Computed values

r2SCAN+rVV10 gives an isolated slab with 6 metal-atom layers built from bulk non-polar Pbcn ZrO₂ in the (010) orientation (indexed on a 5.0 × 5.6 × 5.2 Å cell, bare) (remark: this method missed its lab check; the Pbcn crystal isn't quite a minimum; it may have no barrier to the lower form; only metastable) a change from the bulk in the spacing between cation layers 1 and 2 (counted from the surface, mean of both faces) of 0.9 %, a change from the bulk in the spacing between cation layers 2 and 3 (counted from the surface, mean of both faces) of 0.6 % and a change from the bulk in the spacing between cation layers 3 and 4 (counted from the surface, mean of both faces) of 0.7 %.